DFT results

r2SCAN predicts that MgGa4O7 (C2/c) (at 600 K) has a 50% thermal conductivity accumulation frequency at 100 nm grain size of 88 cm^-1 and a 90% thermal conductivity accumulation frequency at 100 nm grain size of 262 cm^-1.